rev-vdW-DF2 predicts that solid Lu(C11H24N3)(C5H5)2 (C11H24N3 has SMILES CC(C)[N-]C(=NC(C)(C)C)NC(C)C) (molecular crystal, space group Pbca, 8 formula units per primitive cell, hypothetical packing copied from the Yb analogue) has a mean Lu-N bond length of 2.240 Å, a mean Lu-C bond length of 2.612 Å, a shortest intermolecular C-H contact of 2.69 Å, a shortest intermolecular H-H contact of 2.13 Å and a shortest intermolecular C-C contact of 3.48 Å.